| crystal | space group | method | bandwidth of hyperbolic dispersion [eV] | mean interband ε″ (800–2500 nm) |
|---|---|---|---|---|
| ordered Mg₀.₇Zn₀.₃ | C2/m | r2SCAN | 0.00 | 66 |
| La₂MgAu₃Zn₄ | P-4m2 | r2SCAN | 0.00 | 35 |
| CaIrGa₃ | I4mm | r2SCAN | 0.00 | 38 |
| TiPdCu | I4mm | r2SCAN | 0.00 | 20 |
| RhAuBi₂ | P-3m1 | r2SCAN | 0.00 | 36 |
| MgRh₂Zn₈ | C2/m | r2SCAN | 0.00 | 45 |
| YHfPt | P4/nmm | r2SCAN | 0.00 | 18 |
| SrCaPd2 | Amm2 | r2SCAN | 0.00 | 29 |
| La₂ScAl | P2₁/m | r2SCAN | 0.00 | 43 |
| YMg₄Ni₂ | P4₂/mnm | r2SCAN | 0.00 | 43 |
| CaPd₄Cu₂ | I4/mmm | r2SCAN | 0.00 | 34 |
| Y₆C₂AsSe₃ | C2/m | r2SCAN | 0.00 | 0.75 |
| Sr2Pd4CuP3 | P-4m2 | r2SCAN | 0.00 | 20 |
| ScMgCu₁₀ | Pmmm | r2SCAN | 0.00 | 41 |
| Zr8CuAl2 | P4/mmm | r2SCAN | 0.00 | 51 |
| Mg₈AgSn₂ | C2/m | r2SCAN | 0.00 | 48 |
| Pd5Pt | Cmmm | r2SCAN | 0.00 | 46 |
| CaScMg₂ | P4/mmm | r2SCAN | 0.00 | 27 |
| Ag₆Zn₂Ga₃ | R-3m | r2SCAN | 0.00 | 57 |
| La₂Pd | Pnma | r2SCAN | 0.00 | 40 |
| La2MgAl2 | Cmmm | r2SCAN | 0.00 | 27 |
| La₂Pd₄In₅ | Fmmm | r2SCAN | 0.00 | 38 |
| Sr₂Pd₄GaGe₃ | P-4m2 | r2SCAN | 0.00 | 38 |
| Pd₉SnSb₂ | P4/mmm | r2SCAN | 0.00 | 29 |
| Mg₄Pt₂In₅ | P2/m | r2SCAN | 0.00 | 70 |
| MgAg4Ga3 | C2/m | r2SCAN | 0.00 | 44 |
| MgPtGa₆ | C2/m | r2SCAN | 0.00 | 63 |
| KNa6Au4 | P-6m2 | r2SCAN | 0.00 | 21 |
| Sc₆IrAg₅ | Cmmm | r2SCAN | 0.00 | 19 |
| MgAg₅Sb | P4/mmm | r2SCAN | 0.00 | 34 |
| Ta₂NbZn | P4/mmm | r2SCAN | 0.00 | 36 |
| MgPtGa4 | Cmcm | r2SCAN | 0.00 | 57 |